DFT results

r2SCAN gives LaCu₃Ti₄O₁₂ (Im3̄, cubic) (remark: the magnetic order is undecided) a largest atomic magnetic moment of 0.50 Bohr magnetons, a magnetic polarization J of 0.11 T, a magnitude of the spin polarization at the Fermi level of 100 % and an energy advantage of parallel spin alignment over the best alternative arrangement of 2 meV per magnetic atom.
HSE06 gives CaPb₂MgTe₂O₁₂ (Cmm2, orthorhombic) a computed minimum direct band gap of 1.81 eV and a computed Eg^SOC of 1.84 eV.
r²SCAN+rVV10 gives the (100) surface plane of scandium oxide (C2/m, monoclinic) an E_vac − E_VBM of 6.85 eV.
r²SCAN+D4 gives the (1̄11) surface plane of BPO₄NH₃ (P1, triclinic) a surface energy of 0.76 J/m^2.
r²SCAN+rVV10 predicts that Ca₄SnAs₄ (P2₁, monoclinic) has a D_calc of 4.08 g/cm^3 and an atomisation energy per atom of 3.84 eV per atom.
r2SCAN gives Sr₆Mn₂TiGe₃O₁₈ (P3̄m1, trigonal) a V/N of 11.1 A^3/atom.
r2SCAN gives LuMgScTiO₆ (R3̄, rhombohedral) a ΔHf of -3.47 eV per atom.
r²SCAN+rVV10 gives Cu₂HfTe₄ (R3̄m, rhombohedral) a V/N of 27.0 A^3/atom.